Calculated properties

Q: What does r2SCAN ΔSCF on r2SCAN+rVV10 geometries give for a surface Hf atom (bonded to 3 O and 4 F, and to S of the adsorbate; 2.1 Å below the adsorbate-free surface's top heavy atom) beside intact adsorbed MeSH on fluorinated monoclinic HfO2(-111) with a surface F density of 18.3 × 10¹⁴ cm⁻² (at a coverage of 0.76/nm²) (remark: its lab check passed, but had no case like this; the surface is metastable, as it has a lower form; its calibration, in a metal, may not carry over; a bond of the surface opens; less sure for a transition metal in a compound)?
A: The EB(Hf 4f7/2) (adsorbate-free surface E_vac = 0, calibrated to one experimental line) is 24.67 eV.

Task: estimate the r2SCAN ΔSCF on r2SCAN+rVV10 geometries result for a C atom (in C5H7O2; bonded to O and 2 C; one of 2 alike) of reacted acetylacetone (enol) (split into C5H7O2 (on Zn) and H (on O)) on bare wurtzite ZnO(10-10) (coverage 0.75 per nm²) (remark: not checked against measurements; other products may be lower).
Answer: initial-state part of the C 1s shift (relative to C bonded to O and 2 C in gaseous Hacac, C-O 1.25 Å, C-C 1.43 to 1.50 Å) 0.70 eV

Q: What does harmonic transition-state theory on RPBE//rev-vdW-DF2 give for the bond-breaking step MoO2Br2* → MoOBr2* + oxygen adatom on molybdenum (321) with a preadsorbed CO density of 7.2 nm⁻² (surface cell area 1.11 nm²) (remark: the layer rearranges into a higher form than its reference, and a lower one may exist; may be too fast, as any rise to the separated fragments isn't counted)?
A: The base-10 logarithm of the reaction probability per incident gas molecule at 300 °C, if not blocked by the layer is 0.0.

Task: estimate the rev-vdW-DF2 result for atomic H adsorbed on Ru/Si-terminated CsCl-type RuSi(110) precovered with 12.3 H per nm² (surface cell area 0.97 nm²).
Answer: shortest interfacial H–Ru bond, adsorbate H to surface Ru 1.64 Å

Q: What does optB88-vdW//rev-vdW-DF2 give for RuO4 on CO-precovered Ru(10-15) (8.9 CO/nm²) (surface cell area 1.35 nm²) (remark: the same calculation in rev-vdW-DF2 missed its lab check on clean surfaces; the layer rearranges into a higher form than its reference, and a lower one may exist; it may split as it lands; the search may have missed a lower arrangement of the layer)?
A: The weakening of adsorption relative to the clean surface (positive if weaker) is 2.69 eV.

Q: What does ωB97M-V/C-PCM//B3LYP-D4 give for the Si–N bond-breaking reaction between HF and SiF3-N(SiH3)2 (silicon nitride in the cluster approximation) under aqueous conditions (associative pathway, 2 additional explicit waters, etchant concentration 1 mol/L) (remark: this method missed its lab check)?
A: The G_rel of the 3rd intermediate (adduct, T = 25 °C, zero at isolated reactants) is -17.5 kJ mol⁻¹ and the product-complex free energy at 25 °C, referenced to the free reactants is -27.1 kJ mol⁻¹.

Q: What does PBEsol give for the band of the symmetric C-H stretch of CH3 bonded to C (one mode per cell) at the reacting site after the step Si-H* + Ru(EtCp)(dmpd) → Si-Ru(EtCp)* + Hdmpd (dmpd = 2,4-dimethylpentadienyl) on Si(100)-(2×1), with one H on each dimer atom (1.2 nm² cell) (remark: the product may have lower forms)?
A: The mean bond length ⟨r⟩ of the stretching bonds is 1.104 Å.

Task: estimate the HSE06 on r2SCAN geometries result for an O atom (bonded to 1 In and 2 Ga; 2.86 Å from the defect) at an O vacancy holding one H (charge +1; as H on metal; the missing O was bonded to 2 In and 1 Ga; nearest metals Ga at 1.9 Å, In at 2.1 Å, In at 2.7 Å, In at 3.3 Å and In at 3.5 Å) in amorphous In-Ga oxide (In:Ga = 2:1) (remark: such values missed their lab check; a learned potential made the glass).
Answer: nuclear quadrupole coupling constant C_Q of ¹⁷O 5.28 MHz

Q: What does rev-vdW-DF2 give for SiH3SiH2SiH2 adsorbed on Ni/Si-terminated NiSi(111) precovered with 1.9 acac per nm² (1.54 nm² cell, acac: acetylacetonate)?
A: The net charge of the adsorbed species by Bader analysis is -0.11 e, the adsorption-induced work function shift Δφ is 0.03 eV and the highest harmonic vibrational frequency of the adsorbate is 2173 cm⁻¹.

Q: What does r2SCAN+rVV10 give for the etch step (*O)3SiF + HF(g) → (*O)2SiF2 + *OH (HF breaking the Si-O back bond) on amorphous SiO2 with a surface F coverage of 4.1 nm⁻² (cleavage of the 1.64 Å bond of the Si initially coordinated by F at 1.56 Å and O at 1.61, 1.62 and 1.64 Å, cell area 1.45 nm²) (remark: one patch of a glass that a learned potential made; one site of one small amorphous model; the surface is metastable, as it has a lower form)?
A: The vibrational zero-point correction to ΔE‡ with respect to the pre-reaction adsorption complex is -0.06 eV, the ΔZPE (separated reactants → TS) is 0.00 eV, the zero-point vibrational energy (ZPVE) correction to the pre-reaction adsorption energy is 0.07 eV and the ZPE correction to the reaction energy (separated reactants → product) is 0.07 eV.

Q: What does PBEsol on HSE06 geometries give for the complex formed by C at the Si position and Ti at the Si position in β-Si3N4 (charge -1, spin 1/2, about Cs symmetry, nucleus: Si with 4 N at 1.68 to 1.76 Å, 3.01 Å from the atom with the most spin, mean of 2 alike) (remark: the isotropic part lacks core polarization)?
A: The isotropic hyperfine constant a(²⁹Si) is -15.9 MHz and the anisotropic ²⁹Si hyperfine constant b (A∥ = a + 2b) is 0.64 MHz.

Task: estimate the harmonic transition-state theory on optB88-vdW//rev-vdW-DF2 result for the reaction Ir(cod)(Cp)* → Ir(cyclo[CCHCHCHCH])(cod)* + H* on Ir(211) precovered with 7.7 NH per nm² (1.82 nm² cell, cod: 1,5-cyclooctadiene) (remark: the same calculation in rev-vdW-DF2 missed its lab check on clean surfaces' barriers; an adsorbate's ring lies on the surface, and has nearly left its metal; may be too fast, as any rise to the separated fragments isn't counted).
Answer: base-10 logarithm of the forward reaction rate constant in s⁻¹ at 200 °C 6.7, base-10 logarithm of the forward reaction rate constant in s⁻¹ at 300 °C 7.9 and base-10 logarithm of the forward reaction rate constant in s⁻¹ at 400 °C 8.8

Q: What does collision-limit rate theory on ωB97M-V//ωB97X-D3(BJ) give for the homogeneous gas-phase protolytic reaction between TiHCl3 and H2 producing TiH2Cl2 and HCl (remark: this method missed its lab check on rates; no saddle was found, and the real rate may be far lower)?
A: The log₁₀ of an upper limit to the reaction efficiency per collision at 100 °C in the high-pressure limit is -23.6, the log₁₀ of an upper limit to the reaction efficiency per collision at 200 °C in the high-pressure limit is -18.4, the log₁₀ of an upper limit to the reaction efficiency per collision at 300 °C in the high-pressure limit is -15.0 and the log₁₀ of an upper limit to the reaction efficiency per collision at 400 °C in the high-pressure limit is -12.7.

Task: estimate the LAK on r2SCAN geometries result for an In atom (bonded to 5 O and 1 H; to 6 O without the defect; 1.90 Å from the defect) at an O vacancy holding one H (charge +1; as H on metal; the missing O was bonded to 2 In and 1 Zn; nearest metals Zn at 1.9 Å, In at 2.2 Å, In at 2.6 Å, Zn at 2.7 Å and In at 3.3 Å) in amorphous indium-zinc oxide (5:1 In:Zn) (remark: such values missed their lab check, which had only other elements; a learned potential made the glass; includes a lasting rearrangement of the glass).
Answer: indium-115 quadrupolar coupling C_Q -186 MHz

Task: estimate the rev-vdW-DF2 result for surface reaction Mo(C6H6)2* → Mo(C6H6)* + C6H6* over Si-terminated tetragonal MoSi2(112) pre-covered by 3.6 adsorbed N(CH3)2 per square nanometre (surface cell area 1.65 nm²) (remark: this method missed its lab check on clean surfaces' barriers; the barrier may be too high, as the path starts above the reactants' lowest state; the clean surface's value is doubtful; only an estimate, as no saddle converged; it binds differently on the clean surface).
Answer: transition-state destabilization relative to the clean surface, both energies referenced to the gas (positive = less stable) 0.49 eV

Task: estimate the rev-vdW-DF2 on r2SCAN+rVV10 geometries result for the reaction Ge-S + HCl → Ge-Cl + H-S of one molecule with one Ge-S bond in GeS2 with an amorphous structure (one bond selected for low ETS, r = 2.34 Å, CN(attacked Ge) = 2 S, CN(leaving S) = 2 Ge, θ(Ge–S–Ge) = 83°) (remark: not checked against measurements; a learned potential made the glass).
Answer: energy of the unreacted molecule adjacent to the bond vs. the isolated molecule and guest-free glass -0.10 eV

Q: What does r2SCAN give for the (0001) surface of BeO (space group P63mc) (wurtzite structure, 21.9 Å slab, with a stepped cut in a cell of 5.39 × 5.39 Å at 60°, on one of the slab's two faces, for the Be atom 0.94 Å below the outermost atom) (remark: may depend on the slab's thickness)?
A: The Bader effective charge Q is 1.76 e and the d_min(Be-O) is 1.694 Å.

Q: What does HSE06 on r2SCAN+rVV10 geometries give for P21/c ZrO2 with 6.25% of the cations replaced by Sc and 3.12% by W (fully relaxed, single Zr29Sc2WO64 SQS) (remark: not checked against measurements)?
A: The highest occupied level relative to that of the polar Pca2_1 phase, aligned at the anions is 0.00 eV and the lowest unoccupied level relative to that of the polar Pca21 phase, aligned at the anions is -0.11 eV.

Task: estimate the LAK on r2SCAN geometries result for an In atom (with a share of the trapped electrons; neighbours O at 2.11, 2.15 and 2.17 Å; nearest metal Zn at 2.52 Å; 1.65 Å from the defect) at an O vacancy with one H 3.5 Å away (charge -1; as H on metal; the missing O was bonded to 1 In and 3 Zn; the metals nearest to the vacant site are In at 1.6 Å, Zn at 1.9 Å, Zn at 2.6 Å, Zn at 2.6 Å and Zn at 3.0 Å) in amorphous indium-zinc oxide (1:5 In:Zn) (remark: such values missed their lab check, which had only other elements; a learned potential made the glass; metals trap two of the electrons, and in HSE06 such forms are almost never as stable as charge +1; includes a lasting rearrangement of the glass).
Answer: indium-115 quadrupolar coupling C_Q -465 MHz and quadrupolar asymmetry parameter ηQ 0.33

Q: What does r2SCAN give for an In atom (bonded to 5 O; 3.94 Å from the defect) at an O vacancy holding two H (charge +2; as one H on metal and a hydroxyl; the missing O was bonded to 4 Zn; nearest metals Zn at 1.9 Å, Zn at 1.9 Å, Zn at 2.0 Å, Zn at 2.0 Å and Ga at 3.6 Å) in non-crystalline In–Ga–Zn oxide with [In]:[Ga]:[Zn] = 5:1:6 (remark: such values missed their lab check, which had only other elements; a learned potential made the glass)?
A: The indium-115 quadrupolar coupling C_Q is -210 MHz and the quadrupolar asymmetry parameter ηQ is 0.67.

Task: estimate the PBEsol on r2SCAN+rVV10 geometries result for a shorted capacitor of tetragonal (P42/nmc) HfO2 (100) between O-ended RuO2(100) electrodes (8 cation planes thick, clamped to the polar phase's lattice, pseudocubic indices, fourfold axis in the plane along the polar phase's long axis, rutile RuO2 strained to fit the film, abrupt single-domain model) (remark: not checked against measurements; the film's middle turned polar; an electrode reconstructed; an energy is sensitive to spin; an electrode reconstructed in the reference capacitor).
Answer: energy relative to the same capacitor with the film in the polar phase -43 meV per formula unit

Q: What does LAK on r2SCAN geometries give for an O atom (bonded to 4 In; 3.78 Å from the defect) at interstitial H (charge -1; as a hydroxyl; nearest metals In at 2.3 Å, In at 2.6 Å, In at 2.7 Å, In at 2.9 Å and In at 3.0 Å) in glassy In2O3 (remark: such values missed their lab check; a learned potential made the glass; metals trap two of the electrons, and in HSE06 such forms are almost never as stable as charge +1; includes a lasting rearrangement of the glass)?
A: The nuclear quadrupole coupling constant C_Q of ¹⁷O is 3.72 MHz.

Task: estimate the BEEF-vdW + harmonic transition-state theory on rescaled rev-vdW-DF2 geometries and vibrations result for inward diffusion of C at the Ni-terminated δ-Ni2Si(100) surface (axes b < a < c, 1.9 C atoms/nm², from its most stable site up to 2.15 Å deep to that 2.15 to 4.3 Å deep) (remark: not checked against measurements; the saddle leads to a state with a displaced host atom).
Answer: log10 of the rate coefficient in 1/s at 200 °C -2.3, log10 of the rate coefficient in 1/s at 300 °C 0.3 and log10 of the rate coefficient in 1/s at 400 °C 2.2

Q: What does r2SCAN ΔSCF on r2SCAN+rVV10 geometries give for a C atom (in C7H11NZr; bonded to H, 2 C and Zr; one of 5 alike) of the adsorbed product of the step O-H* + O-Zr(C5H5)(NMe2)2* → (O)2Zr(C5H5)(NMe2)* + HNMe2 (earlier: ZrCp(NMe2)3 binds at O-H and loses NMe2 as HNMe2) on (0001)-oriented hexagonal La2O3 with a hydroxylated surface carrying 10.0 OH sites per nm² (at a coverage of 0.83/nm²) (remark: its lab check passed, but had no case like this; one of several forms of this termination; the surface is metastable, as it has a lower form; the product may have lower forms; a little less sure, as it converged slowly)?
A: The EB(C 1s) (adsorbate-free surface E_vac = 0, calibrated to one experimental line) is 288.17 eV.